DFT results

DFT (r2SCAN) run on Na₃NbO₄ (space group P6₃mc, No. 186) finished: computed band gap = 4.64 eV
hybrid DFT (HSE06) run on K₂AgSb (space group Cmcm, No. 63) finished: computed band gap = 1.70 eV